r²SCAN+rVV10 predicts that one Ne atom in a-Si:H (10% H, H12Si108 cell) (at one cell's lowest site, centred 2.9 Å from the nearest atom of the undisturbed glass, closest contact Ne to Si 2.96 Å) (remark: not checked against measurements; a learned potential made the glass) has an E_sol (vs. free gas, < 0 if bound) of 0.08 eV and a zero-point vibrational energy (ZPVE) correction to the solution energy of 0.02 eV.
PBEsol on r²SCAN geometries predicts that substitutional Ru on the Ti site in B2Ti (space group P6/mmm) (rich limits set by the pure elements or spontaneous vacancies, ignoring other compounds) (remark: not checked against measurements; may not be converged with the cell's size) has a Ru impurity formation energy in the Ti-rich limit, referenced to bulk Ru of 3.94 eV and a Ru impurity formation energy in the B-rich limit, referenced to bulk Ru of 0.55 eV.